compound, space group, system, theory, remark, result, experiment
cubic potassium hexabromoplatinate(IV), -, -, DFT-LDA, doubtful, "one-third of the trace of the high-frequency dielectric tensor 5.007; n_avg (long-wavelength limit, mean over directions) 2.238", -
GaInScN3, Imm2, -, DFT-LDA, -, "one-third of the trace of the high-frequency dielectric tensor 6.952; n_avg (long-wavelength limit, mean over directions) 2.637", -
ScBN2, P3m1, -, DFT (PBE), -, one-third of the trace of the high-frequency dielectric tensor 7.619, -
fluorite TiO2, Fm-3m, at 6 GPa, DFT (PBEsol), -, "one-third of the trace of the high-frequency dielectric tensor 9.976; n_avg (long-wavelength limit, mean over directions) 3.159; birefringence (ne − no) 0.000", "TiO2 (anatase, I41/amd) at ambient pressure: refractive index 2.55 (visible); TiO2 (phase not stated) at ambient pressure: size of the birefringence 0.287 (single crystal); TiO2 (rutile, P42/mnm) at ambient pressure: electronic permittivity 7 (single crystal, direction not clearly stated)"
Au2IBr, I4_1md, -, PBE+D3(BJ), -, "one-third of the trace of the high-frequency dielectric tensor 5.721; n_avg (long-wavelength limit, mean over directions) 2.392", -
Be2MgN2, P-3m1, -, DFT-LDA, -, "one-third of the trace of the high-frequency dielectric tensor 4.657; n_avg (long-wavelength limit, mean over directions) 2.158; birefringence (ne − no) 0.076", -
stannous fluoride (SnF2), P4_12_12, +2% biaxial (110) strain at constant perpendicular cell length, r2SCAN meta-GGA, -, "one-third of the trace of the high-frequency dielectric tensor 2.979; n_avg (long-wavelength limit, mean over directions) 1.726", -
rhombohedral BaTiO3, R3m, -, DFT-LDA, -, "one-third of the trace of the high-frequency dielectric tensor 5.583; n_avg (long-wavelength limit, mean over directions) 2.363; birefringence (ne − no) -0.145", "BaTiO3 (P4mm): electronic permittivity 5.8 (square of refractive index), refractive index 2.365 (at 546 nm), size of the birefringence 0.064 (single crystal, at 600 nm)"
MoSSe, P-6m2, -, PBE+D3(BJ), doubtful, one-third of the trace of the high-frequency dielectric tensor 13.82, -
B1 barium selenide, -, -, DFT (PBEsol), -, "one-third of the trace of the high-frequency dielectric tensor 5.492; n_avg (long-wavelength limit, mean over directions) 2.344; birefringence (ne − no) 0.000", "electronic permittivity 4.97 (rock-salt), refractive index 2.268 (cubic, at 589 nm, 298 K)"
layered hexagonal AlN, P63/mmc, "+2.4% uniaxial strain along [0001], other dimensions held", DFT (PBE), -, "one-third of the trace of the high-frequency dielectric tensor 4.733; n_avg (long-wavelength limit, mean over directions) 2.176; birefringence (ne − no) 0.145", "unstrained AlN (P63mc): electronic permittivity 4.6; unstrained AlN (wurtzite, P63mc): refractive index 2.15 (300 K, infrared)"
Al5NP4, Imm2, -, DFT (PBE), doubtful, one-third of the trace of the high-frequency dielectric tensor 8.444, -